Computed values

PET-OMat-S (machine-learned potential) predicts that the (100) surface of O'3-NaNiO2 (space group C2/m) (5.0 Å film) has a surface energy of 1.07 J/m².
r²SCAN+D3(BJ) predicts that the (11-20) surface plane of wurtzite magnesium selenide (10.5 Å thick film) (remark: doubtful: it includes the strain energy of another functional's geometry) has a surface energy of 0.62 J/m².
GGA-PBEsol gives the (001) surface plane of MnP-type chromium(III) phosphide (11.8 Å thick film) (remark: doubtful) a surface energy of 2.65 J/m².
r²SCAN predicts that the (110) surface plane of α-tungsten monoboride (5.6 Å thick film) (remark: doubtful: it includes the strain energy of another functional's geometry) has a surface energy of 2.69 J/m².